Computed values

crystal  symmetry  case  functional  result
CdSnIrO6  P312  temperature: 300  DFT-r2SCAN  four-phonon (4ph) share of scattering among the phonons responsible for heat transport at 300 K from the Peierls–Boltzmann equation in r2SCAN 8.4 %; thermal-conductivity-weighted median phonon mean free path at 300 K from r2SCAN BTE calculations 43.9 nm; relative increase in r²SCAN κ_lat at T = 300 K on removing phonon-isotope scattering 1.2 %
ScTa3S6  P63/mcm  temperature: 300  DFT-r2SCAN  four-phonon (4ph) share of scattering among the phonons responsible for heat transport at 300 K from the Peierls–Boltzmann equation in r2SCAN 3.1 %; thermal-conductivity-weighted median phonon mean free path at 300 K from r2SCAN BTE calculations 134.2 nm
MnPt3O8  R-3m  temperature: 300  DFT-r2SCAN  four-phonon (4ph) share of scattering among the phonons responsible for heat transport at 300 K from the Peierls–Boltzmann equation in r2SCAN 3.4 %; thermal-conductivity-weighted median phonon mean free path at 300 K from r2SCAN BTE calculations 225.6 nm
Mg4B6O13  I-43m  temperature: 300  DFT-r2SCAN  four-phonon (4ph) share of scattering among the phonons responsible for heat transport at 300 K from the Peierls–Boltzmann equation in r2SCAN 2.9 %
calcite-type CrBO3  -  temperature: 300  DFT-r2SCAN  four-phonon (4ph) share of scattering among the phonons responsible for heat transport at 300 K from the Peierls–Boltzmann equation in r2SCAN 2.0 %; thermal-conductivity-weighted median phonon mean free path at 300 K from r2SCAN BTE calculations 74.6 nm
LiVSe2  P63/mmc  temperature: 300  DFT-r2SCAN  four-phonon (4ph) share of scattering among the phonons responsible for heat transport at 300 K from the Peierls–Boltzmann equation in r2SCAN 8.5 %; thermal-conductivity-weighted median phonon mean free path at 300 K from r2SCAN BTE calculations 22.4 nm
ZnFeS2  P-4m2  temperature: 300  DFT-r2SCAN  four-phonon (4ph) share of scattering among the phonons responsible for heat transport at 300 K from the Peierls–Boltzmann equation in r2SCAN 27.6 %; thermal-conductivity-weighted median phonon mean free path at 300 K from r2SCAN BTE calculations 275.5 nm
Lu6TcO12  R-3  temperature: 300  DFT-r2SCAN  four-phonon (4ph) share of scattering among the phonons responsible for heat transport at 300 K from the Peierls–Boltzmann equation in r2SCAN 22.1 %; thermal-conductivity-weighted median phonon mean free path at 300 K from r2SCAN BTE calculations 18.2 nm